Calculated properties

[HSE06+SOC] trigonal Cd5SeTe4 in No. 156, holes: S (300 K, doping 1e+18 cm⁻³) = 328 μV/K, S (300 K, doping 1e+19 cm⁻³) = 145 μV/K, S (300 K, doping 1e+20 cm⁻³) = 71 μV/K, S (300 K, doping 1e+21 cm⁻³) = 29 μV/K
[r2SCAN+SOC] trigonal B2BiFO4 in No. 145, holes (remark: The holes are so heavy that they may hop rather than move in bands, which the calculation assumes): peak thermoelectric power factor per relaxation time at 300 K = 14 ×10¹⁰ W/(m K² s), peak thermoelectric power factor per relaxation time at 600 K = 20 ×10¹⁰ W/(m K² s), peak thermoelectric power factor per relaxation time at 900 K = 21 ×10¹⁰ W/(m K² s)
[r2SCAN+rVV10] orthorhombic I3La in No. 63, at 600 K: median vg (heat carriers, highest-κ direction) = 1.2 km s⁻¹, median lifetime of phonons carrying heat along the best-conducting direction = 4.5 ps
[r2SCAN meta-GGA] double perovskite Ba2InNbO6, at 600 K: κph = 2.8 W m⁻¹ K⁻¹, kL (no isotope scattering) = 2.8 W m⁻¹ K⁻¹, lattice thermal conductivity at a grain size of 100 nm = 2.5 W m⁻¹ K⁻¹, lattice contribution to the thermal diffusivity = 1.0 mm²/s, volumetric heat capacity at constant volume = 2.74 MJ/(m³ K), mode-heat-capacity-weighted average anharmonic linewidth as a percentage of frequency = 6.1